DFT results

ZrCo7Pd24(100) surface (Pm-3m, #221) by r²SCAN → surface energy 1.72 J/m2
Sc2Ge(102) surface (Pnma, #62) by r²SCAN+rVV10 → surface energy 1.59 J/m2
SrIr4Ge6(100) surface (I-42m, #121) by r²SCAN → surface energy 1.18 J/m2
Ca2NBr(0001) surface (R-3m, #166) by r²SCAN (remark: may be polar) → surface energy 1.43 J/m2